Compound, Symmetry, Functional, Result
MnCoNiGe, F-43m, r2SCAN meta-GGA, interband ε2 (3 eV) 14; interband ε2 (5 eV) 9.5
monoclinic As₄Sr₂YZr, P2/m, r²SCAN+rVV10, interband ε2 (0.5 eV) 16; interband ε2 (0.75 eV) 15; interband ε2 (1 eV) 11; interband ε2 (1.25 eV) 13; interband ε2 (1.5 eV) 11; interband ε2 (2 eV) 9.4
triclinic AgGa₆Sn, P1̄, r2SCAN meta-GGA, interband ε2 (3 eV) 11; interband ε2 (5 eV) 2.1
hexagonal AgIn, P6̄m2, r2SCAN meta-GGA, interband ε2 (0.5 eV) 15; interband ε2 (0.75 eV) 76; interband ε2 (1 eV) 87; interband ε2 (1.25 eV) 54; interband ε2 (1.5 eV) 27; interband ε2 (2 eV) 18
ZrSe, Pnma, r2SCAN meta-GGA, interband ε2 (3 eV) 11; interband ε2 (5 eV) 7.4
HoAu2, I4/mmm, r2SCAN meta-GGA, interband ε2 (0.5 eV) 6.0; interband ε2 (0.75 eV) 8.8; interband ε2 (1 eV) 9.4; interband ε2 (1.25 eV) 13; interband ε2 (1.5 eV) 18; interband ε2 (2 eV) 23
Fe6IrGe, R-3m, r2SCAN meta-GGA, interband ε2 (0.5 eV) 61; interband ε2 (0.75 eV) 41; interband ε2 (1 eV) 47; interband ε2 (1.25 eV) 32; interband ε2 (1.5 eV) 28; interband ε2 (2 eV) 22
tetragonal AgCCa₂Ir, P4/mmm, r2SCAN meta-GGA, interband ε2 (0.5 eV) 16; interband ε2 (0.75 eV) 18; interband ε2 (1 eV) 20; interband ε2 (1.25 eV) 21; interband ε2 (1.5 eV) 11; interband ε2 (2 eV) 6.0